Calculated properties

tetragonal Lu2Ba3O7 (space group I4/mmm, #139), pressurized to 3 GPa; r2SCAN; cell parameter a: 4.241 angstrom; c lattice constant: 21.67 angstrom; mass density: 7.447 g/cm^3; average nearest-neighbor distance ⟨dNN⟩: 2.270 angstrom; shortest Ba–neighbor distance in the first coordination shell: 2.548 angstrom; d_max from Ba to its first coordination shell: 3.012 angstrom
trigonal NbTaTi (space group P3m1, #156); LDA (VWN); theoretical VBM–CBM gap: 0.00 eV